Compound	Case	Theory	Remark	Result
restructured C54 TiSi2(001) with 30.6 F nm⁻² adsorbed on the initially bare surface	1.57 nm² surface cell	r2SCAN+rVV10	a rebuilt layer, which a real surface needn't reach	mean Bader charge before the modification (lifted surface Ti bonded to 6 F of the added atoms) 1.23 e; mean Bader charge after the modification (lifted surface Ti bonded to 6 F of the added atoms) 2.48 e
initially bare Si(100), with buckled dimers (p(2×2)), after adsorbing 6.8 S per nm²	1.18 nm² cell	r2SCAN+rVV10	a rebuilt layer, which a real surface needn't reach	mean Bader charge before the modification (surface Si bonded to 2 S of the added atoms) -0.01 e; mean Bader charge after the modification (surface Si bonded to 2 S of the added atoms) 1.24 e; mean length of the intact back bonds to Si before the modification (surface Si bonded to 2 S of the added atoms) 2.350 Å; mean length of the intact back bonds to Si after the modification (surface Si bonded to 2 S of the added atoms) 2.377 Å
Rh(100) surface carrying 20.9 adsorbed fluorine atoms per nm², with no termination before adsorption	1.15 nm² surface cell	r2SCAN+rVV10	a rebuilt layer, which a real surface needn't reach; its electronic state is in doubt; r2SCAN+rVV10's magnetism here may be an artefact	mean Bader charge before the modification (lifted surface Rh bonded to 6 F of the added atoms) -0.04 e; mean Bader charge after the modification (lifted surface Rh bonded to 6 F of the added atoms) 1.79 e; mean length of the intact back bonds to Rh before the modification (lifted surface Rh bonded to 6 F of the added atoms) 2.679 Å; mean length of the intact back bonds to Rh after the modification (lifted surface Rh bonded to 6 F of the added atoms) 3.301 Å
surface obtained by adsorbing 12.0 HCl per nm² on bare a-InGaZnO4	1.16 nm² surface cell	r2SCAN+rVV10	a rebuilt layer, which a real surface needn't reach; one patch of a glass that a learned potential made	mean Bader charge before the modification (surface Zn bonded to 2 Cl of the added atoms) 1.28 e; mean Bader charge after the modification (surface Zn bonded to 2 Cl of the added atoms) 1.28 e; mean length of the intact back bonds to O before the modification (surface Zn bonded to 2 Cl of the added atoms) 1.825 Å; mean length of the intact back bonds to O after the modification (surface Zn bonded to 2 Cl of the added atoms) 1.989 Å
HF/hexagonal La2O3(0001) at 11.6 HF nm⁻², from the clean surface	1.20 nm² surface cell	r2SCAN+rVV10	a rebuilt layer, which a real surface needn't reach	mean Bader charge before the modification (surface La bonded to 3 F of the added atoms) 2.08 e; mean Bader charge after the modification (surface La bonded to 3 F of the added atoms) 2.18 e; mean length of the intact back bonds to O before the modification (surface La bonded to 3 F of the added atoms) 2.449 Å; mean length of the intact back bonds to O after the modification (surface La bonded to 3 F of the added atoms) 2.456 Å
NH2/NH-terminated a-Si3N4 with 3.4 HF/nm² adsorbed (rearranged structure)	1.16 nm² surface cell	r2SCAN+rVV10	a rebuilt layer, which a real surface needn't reach; one patch of a glass that a learned potential made; the starting surface has a lower form	mean Bader charge before the modification (lifted surface N bonded to 1 H of the added atoms) -1.98 e; mean Bader charge after the modification (lifted surface N bonded to 1 H of the added atoms) -1.58 e
initially bare Mo(211), after adsorbing 12.4 Br per nm²	0.97 nm² cell	r2SCAN+rVV10	a rebuilt layer, which a real surface needn't reach; r2SCAN+rVV10's magnetism here may be an artefact	mean Bader charge before the modification (lifted surface Mo bonded to 6 Br of the added atoms) -0.16 e; mean Bader charge after the modification (lifted surface Mo bonded to 6 Br of the added atoms) 1.49 e
initially bare 4H-SiC(11-20), after adsorbing 14.9 S per nm²	1.07 nm² cell	r2SCAN+rVV10	a rebuilt layer, which a real surface needn't reach	mean Bader charge before the modification (lifted surface Si bonded to 4 S of the added atoms) 2.76 e; mean Bader charge after the modification (lifted surface Si bonded to 4 S of the added atoms) 2.65 e
Cu(100) surface carrying 15.8 adsorbed sulfur atoms per nm², with no termination before adsorption	1.01 nm² surface cell	r2SCAN+rVV10	a rebuilt layer, which a real surface needn't reach	mean Bader charge before the modification (surface Cu bonded to 2 S of the added atoms) 0.02 e; mean Bader charge after the modification (surface Cu bonded to 2 S of the added atoms) 0.25 e; mean length of the intact back bonds to Cu before the modification (surface Cu bonded to 2 S of the added atoms) 2.520 Å; mean length of the intact back bonds to Cu after the modification (surface Cu bonded to 2 S of the added atoms) 2.537 Å
Al(100) surface carrying 3.1 adsorbed nitrogen atoms per nm², with no termination before adsorption	1.27 nm² surface cell	r2SCAN+rVV10	a rebuilt layer, which a real surface needn't reach	mean Bader charge before the modification (surface Al bonded to 1 N of the added atoms) 0.00 e; mean length of the intact back bonds to Al before the modification (surface Al bonded to 1 N of the added atoms) 2.836 Å; mean length of the intact back bonds to Al after the modification (surface Al bonded to 1 N of the added atoms) 2.908 Å